Computed values

GeSiO4 in Cmmm, (010) surface, 15.3 Å film by r2SCAN+D3(BJ)-ATM -> electron affinity 4.90 eV